| Crystal | Space group | Method | Lowest optical phonon at the zone centre (negative if imaginary) [cm⁻¹] |
|---|---|---|---|
| KScO2 | R-3m, No. 166 | MACE-MPA-0 (machine-learned potential) | 114.6 |